Simulation summary

With rev-vdW-DF2, we obtain for atomic H coadsorbed with 11.8 preadsorbed O atoms per nm² on Ru(0001) (slab area 1.02 × 10⁻¹⁴ cm² per cell) (remark: this method missed its lab check on clean surfaces) a formation energy E_f with respect to gaseous H₂ of -0.14 eV and an adsorption energy difference from the bare surface (positive if weaker) of 0.48 eV.

With RPBE//rev-vdW-DF2, we obtain for the cyclo[CCHCHCHCH] surface species on molybdenum (111) (remark: the same calculation in rev-vdW-DF2 missed its lab check) an E_f (vs. CH₄(g), H₂(g)) of 5.73 eV.